Mg2NiSi (space group No. 194) was studied in r²SCAN+rVV10, where its density of electronic states g(E) within roughly 0.2 eV on either side of the Fermi level equals 0.321 states/eV per atom.
CuIn2SbSe2 (space group I-4m2) was studied in DFT-PBEsol, where its formation energy per atom equals -0.24 eV per atom.